Q: What does HSE06 on r²SCAN geometries give for an O atom (bonded to 2 In and 1 Ga; 2.26 Å from the defect) at an O vacancy holding two H (charge +2; as one H on metal and a hydroxyl; the missing O was bonded to 1 In, 1 Ga and 2 Zn; nearest metals Ga at 1.8 Å, In at 2.1 Å, Zn at 2.4 Å, Zn at 2.5 Å and In at 3.5 Å) in a-InGaZnO4 obtained at a quenching rate of 270 K ps⁻¹ (remark: such values missed their lab check; a learned potential made the glass)?
A: The ¹⁷O quadrupolar coupling constant C_Q is 4.68 MHz.